Q: What does a collision-limit estimate on r2SCAN-D4//PBE0-D3(BJ) with Lindemann falloff give for the gas-phase reaction BHF2 → BF2 + H (remark: not checked against measurements)?
A: The log10(k_max / s⁻¹) at 300 °C in 100 Pa N2, with k_max an upper bound on the rate constant is -27.0.

Task: estimate the transition-state theory on CCSD(T)//PBE0-D3(BJ) with Lindemann falloff result for the gas-phase reaction Rh(acac)(cod) → Rh(CH3)(cod) + CH3C(O)CHCO (acac: acetylacetonate, cod: 1,5-cyclooctadiene) (remark: the same calculation in ωB97M-V missed its lab check on main-group rates; the saddle lies below the separated products; a bond opens before this saddle, over an unknown barrier).
Answer: log10(k_max / s⁻¹) at 300 °C in 100 Pa N2, with k_max an upper bound on the rate constant -6.6

Task: estimate the a collision-limit estimate on CCSD(T)//PBE0-D3(BJ) with Lindemann falloff result for the gas-phase reaction AlCl2F → AlClF + Cl (remark: not checked against measurements).
Answer: log10(k_max / s⁻¹) at 300 °C in 100 Pa N2, with k_max an upper bound on the rate constant -30.0

Q: What does a collision-limit estimate on ωB97M-V//PBE0-D3(BJ) with Lindemann falloff give for the gas-phase reaction Al(N(CH3)2)2F → Al(N(CH3)2)(CH3N)F + CH3 (remark: not checked against measurements)?
A: The log10(k_max / s⁻¹) at 300 °C in 100 Pa N2, with k_max an upper bound on the rate constant is -13.4.

Q: What does a collision-limit estimate on r2SCAN-D4//PBE0-D3(BJ) with Lindemann falloff give for the gas-phase reaction CH3NCH2 → CH2NCH2 + H (remark: not checked against measurements)?
A: The log10(k_max / s⁻¹) at 300 °C in 100 Pa N2, with k_max an upper bound on the rate constant is -14.6.

Q: What does a collision-limit estimate on PBE0-D3(BJ) with Lindemann falloff give for the gas-phase reaction WO2I2 → WOI2 + O (remark: not checked against measurements)?
A: The log10(k_max / s⁻¹) at 300 °C in 100 Pa N2, with k_max an upper bound on the rate constant is -41.6.

Q: What does a collision-limit estimate on ωB97M(2)//PBE0-D3(BJ) with Lindemann falloff give for the gas-phase reaction Al(CH3)3 → Al(CH3)2 + CH3 (remark: not checked against measurements)?
A: The log10(k_max / s⁻¹) at 300 °C in 100 Pa N2, with k_max an upper bound on the rate constant is -14.3.

Q: What does a collision-limit estimate on ωB97M-V//PBE0-D3(BJ) with Lindemann falloff give for the gas-phase reaction Hf(N(CH3)2)3Cp → Hf(N(CH3)2)2Cp + N(CH3)2 (remark: not checked against measurements)?
A: The log10(k_max / s⁻¹) at 300 °C in 100 Pa N2, with k_max an upper bound on the rate constant is -14.1.

Q: What does a collision-limit estimate on r2SCAN-D4//PBE0-D3(BJ) with Lindemann falloff give for the gas-phase reaction WO3 → WO2 + O (remark: not checked against measurements; the products need a change of spin)?
A: The log10(k_max / s⁻¹) at 300 °C in 100 Pa N2, with k_max an upper bound on the rate constant is -41.7.

Q: What does a collision-limit estimate on ωB97M(2)//PBE0-D3(BJ) with Lindemann falloff give for the gas-phase reaction Ir(acac)(CO)2 → Ir(CO)2 + acac (acac: acetylacetonate) (remark: not checked against measurements; spin-orbit coupling is treated only roughly)?
A: The log10(k_max / s⁻¹) at 300 °C in 100 Pa N2, with k_max an upper bound on the rate constant is -20.9.

Q: What does a collision-limit estimate on r2SCAN-D4//PBE0-D3(BJ) with Lindemann falloff give for the gas-phase reaction Co(EtCp)2 → Co(EtCp) + EtCp (remark: not checked against measurements; a ground state's spin is unsure)?
A: The log10(k_max / s⁻¹) at 300 °C in 100 Pa N2, with k_max an upper bound on the rate constant is -14.1.

Q: What does a collision-limit estimate on ωB97M-V//PBE0-D3(BJ) with Lindemann falloff give for the gas-phase reaction Rh(C2H4)2(acac) → Rh(C2H4)(acac) + C2H4 (acac: acetylacetonate) (remark: not checked against measurements)?
A: The log10(k_max / s⁻¹) at 300 °C in 100 Pa N2, with k_max an upper bound on the rate constant is 4.4.